Computed values

antimony sulphoiodide [Pnma, no. 62] by HSE06@PBE → theoretical band gap 2.2 eV; vs measured: optical gap 1.95 eV (paraelectric, 300 K, optical absorption edge)
Ba4Se3S5 [P1] by r2SCAN → theoretical band gap 1.5 eV